* low-density a-InGaZnO4 model with ρ = 5.24 g·cm⁻³, O atom (neighbours Ga at 1.96 Å (which has 3 O), In at 2.15 Å (5 O), In at 2.29 Å (6 O), In at 2.33 Å (6 O); 3.37 Å from the defect) at an O vacancy holding one H (charge 0; as H on metal; the missing O was bonded to 2 Ga and 1 Zn; nearest metals Ga at 1.8 Å, Ga at 2.0 Å, Zn at 2.3 Å, In at 3.4 Å and In at 3.9 Å): LAK on r2SCAN geometries (remark: a learned potential made the glass; it may ionize in a larger cell; this form is never the stable one in HSE06) integrated s spin density within the atom's PAW sphere 0.009 electrons, np↑ − np↓ within the atomic PAW sphere 0.063 electrons
* amorphous gallium zinc oxide with an atomic Ga:Zn ratio of 1:1, H atom (neighbours Zn at 1.69 Å (which has 3 O), Zn at 1.69 Å (3 O); nearest O at 2.68 and 2.79 Å) at an O vacancy holding one H (charge 0; as H on metal; the missing O was bonded to 2 Ga and 2 Zn; nearest metals Zn at 1.9 Å, Zn at 2.0 Å, Ga at 2.4 Å, Ga at 2.4 Å and Zn at 3.1 Å): LAK on r2SCAN geometries (remark: a learned potential made the glass; this form is never the stable one in HSE06) integrated s spin density within the atom's PAW sphere 0.002 electrons
* amorphous In-Ga-Zn oxide (In:Ga:Zn = 1:3:6), In atom (neighbours O at 2.09, 2.09, 2.16, 2.24, 2.24 and 2.29 Å; nearest metal Ga at 3.02 Å; 4.97 Å from the defect) at an O vacancy holding one H (charge 0; as H on metal; the missing O was bonded to 1 Ga and 2 Zn; nearest metals Ga at 1.7 Å, Zn at 1.8 Å, Zn at 2.2 Å, Zn at 2.6 Å and Ga at 3.2 Å): HSE06 on r2SCAN geometries (remark: a learned potential made the glass; this form is never the stable one in HSE06) integrated s spin density within the atom's PAW sphere 0.003 electrons, np↑ − np↓ within the atomic PAW sphere 0.002 electrons, spin-up minus spin-down d occupation in the atom's PAW sphere 0.001 electrons
* amorphous 1:3:2 indium-gallium-zinc oxide, O atom (neighbours Ga at 1.85 Å (which has 4 O), Ga at 1.87 Å (3 O), In at 2.19 Å (5 O); 2.65 Å from the defect) at an O vacancy (charge +1; the missing O was bonded to 3 In and 1 Ga; nearest metals Ga at 1.8 Å, In at 2.4 Å, In at 2.5 Å, In at 2.6 Å and Zn at 3.0 Å): LAK on r2SCAN geometries (remark: a learned potential made the glass; this form is never the stable one in HSE06) integrated s spin density within the atom's PAW sphere 0.007 electrons, np↑ − np↓ within the atomic PAW sphere 0.045 electrons